Calculated properties

formula, symmetry, method, modulus of rigidity (G) [GPa], modulus of elasticity in tension [GPa]
Sr3ZrGe2O9, #164, DFT-r2SCAN, 116, 286
RbK6Mo3O13, #2, r2SCAN+U, 12, 31
LiInO2 (lithium indium oxide), #141, r2SCAN+rVV10, 65, 165
ZnAlAsTe, #31, DFT-r2SCAN, 33, 85